Calculated properties

With r²SCAN, we obtain for NiAu5Zn6 (Immm) a hyperbolic bandwidth of 0.00 eV and an average interband ε₂ between 800 and 2500 nm of 21. Calculations on Mg$_{3}$Ag$_{2}$Ga$_{3}$ (No. 63) with r²SCAN yield a shortest Ga–Ga distance of 2.50 angstrom, a shortest Ag–Ga bond length of 2.57 angstrom and a shortest Mg–Ga bond length of 2.81 angstrom. With r2SCAN+U, we obtain for Sr$_{4}$CrNb$_{3}$O$_{12}$ (No. 229) a C11 of 340 GPa, a C12 of 105 GPa and a C44 of 84.1 GPa. With r²SCAN, we obtain for Pd$_{9}$SnSb$_{2}$ (No. 123) a DOS at the Fermi level of 0.55 per eV per atom. Calculations on LaZn$_{3}$Ga$_{2}$ (No. 12) with r²SCAN yield a La 5d orbital occupancy per atom of 2.4, a La 5d-band center vs. E$_{F}$ (occupied states) of -2.31 eV, a La 4f orbital occupancy per atom of 0.2, a La 4f-band center vs. E$_{F}$ (occupied states) of -1.51 eV, a Zn 3d orbital occupancy per atom of 10 and a Zn 3d-band center vs. E$_{F}$ (occupied states) of -7.71 eV. With HSE06, we obtain for KMnBr$_{2}$F (No. 123) a theoretical direct band gap of 5.15 eV. With r2SCAN shifted to the HSE06 gap + SOC, we obtain for Hf$_{2}$Pd$_{2}$GaBi (No. 122) an ordinary-ray index of refraction at a wavelength of 589 nm of 4.88 and a refractive index for 589 nm light polarised parallel to the c-axis of 5.14. Calculations on Ba$_{2}$Mn(AsO$_{4}$)$_{2}$ (No. 14) with r2SCAN+U yield a zz component of the Mn electric-field-gradient tensor in its principal axis system of 3.26 ×10²¹ V/m², a η$_{Q}$(Mn) of 0.60, an abs(C$_{Q}$) for Mn of 26.0 MHz and a highest NQR transition frequency for Mn of 7.36 MHz. With r²SCAN, we obtain for Sc$_{3}$IrZn (No. 63) an average Bader volume per Sc atom of 13.4 Å³, an average Bader volume per Ir atom of 33.0 Å³ and an average Bader volume per Zn atom of 22.6 Å³. With r²SCAN, we obtain for Sr$_{3}$Ir$_{2}$O$_{7}$ (No. 139) a ⟨q$_{Bader}$⟩(Sr) of 1.62 e, a ⟨q$_{Bader}$⟩(Ir) of 1.80 e and a ⟨q$_{Bader}$⟩(O) of -1.21 e. Calculations on CsIr(PO$_{4}$)$_{2}$ (No. 12) with r²SCAN yield a formation energy per atom of -1.9 eV per atom. With r²SCAN, we obtain for DyWB$_{4}$ (No. 55) a B$_{0}$ of 232 GPa. With r2SCAN+rVV10, we obtain for Cs$_{7}$Np$_{3}$O$_{6}$Cl$_{12}$ (No. 220) an O atomic magnetic moment μ(O) of -0.05 Bohr magnetons. With r²SCAN, we obtain for UPu$_{4}$S$_{10}$ (No. 87) a U atomic magnetic moment μ(U) of 1.55 Bohr magnetons and a Pu atomic magnetic moment μ(Pu) of 4.25 Bohr magnetons. With r²SCAN, we obtain for Dy$_{2}$ZnS$_{4}$ (No. 62) a Dy 5d orbital occupancy per atom of 1.7, a Zn 3d orbital occupancy per atom of 10, an occupied Zn 3d band centre relative to the VBM of -5.92 eV, a S 3p orbital occupancy per atom of 4.9 and an occupied S 3p band centre relative to the VBM of -1.82 eV. Calculations on ScMo$_{2}$O$_{6}$ (No. 4) with r2SCAN+U yield a mean atomic volume of 12 Å3/atom. With HSE06, we obtain for Be(NH$_{3}$)$_{2}$Cl$_{2}$ (No. 14) a theoretical direct band gap of 6.87 eV and a theoretical E$_{g}$ (with SOC) of 6.85 eV. Calculations on Sc$_{10}$Ge$_{3}$Bi$_{3}$ (No. 189) with r²SCAN yield a ⟨q$_{Bader}$⟩(Sc) of 1.27 e, a ⟨q$_{Bader}$⟩(Ge) of -2.26 e and a ⟨q$_{Bader}$⟩(Bi) of -1.98 e. Calculations on Ba2MgScSe5 (Cmc21) with r2SCAN+rVV10 (remark: metallic, and in good metals electrons carry most of the heat) yield a K/G of 2.67, a P-wave velocity V$_{P}$ of 3.53 km s⁻¹, a transverse wave speed c$_{T}$ of 1.76 km s⁻¹, a Debye sound velocity v$_{D}$ of 1.98 km s⁻¹, a Debye temperature T$_{D}$ of 194 K and an amorphous limit of the lattice thermal conductivity of 0.43 W/m·K. With r²SCAN, we obtain for RbAgF$_{3}$ (No. 140) an interband ε$_{2}$ at 0.5 eV of 44, an interband ε$_{2}$ at 0.75 eV of 11, an interband ε$_{2}$ at 1 eV of 4.4, an interband ε$_{2}$ at 1.25 eV of 2.0, an interband ε$_{2}$ at 1.5 eV of 1.2 and an interband ε$_{2}$ at 2 eV of 0.82. Calculations on TiNiPd (No. 12) with r²SCAN yield an average Bader volume per Ti atom of 9.4 Å³, an average Bader volume per Ni atom of 13.6 Å³ and an average Bader volume per Pd atom of 18.0 Å³. Calculations on Sc$_{3}$Pd$_{2}$Ag$_{3}$ (No. 189) with r²SCAN yield an interband ε$_{2}$ at 3 eV of 8.2 and an interband ε$_{2}$ at 5 eV of 7.5. With r²SCAN, we obtain for Zr$_{4}$Rh$_{7}$Ge$_{6}$ (No. 229) an interband ε$_{2}$ at 3 eV of 17 and an interband ε$_{2}$ at 5 eV of 11. With r²SCAN, we obtain for La$_{5}$Si$_{2}$Sb (No. 140) a zz component of the Si electric-field-gradient tensor in its principal axis system of 3.61 ×10²¹ V/m², a η$_{Q}$(Si) of 0.31, a zz component of the Sb electric-field-gradient tensor in its principal axis system of 4.97 ×10²¹ V/m², a η$_{Q}$(Sb) of 0.00, an abs(C$_{Q}$) for Sb of 65.2 MHz and a highest NQR transition frequency for Sb of 19.6 MHz.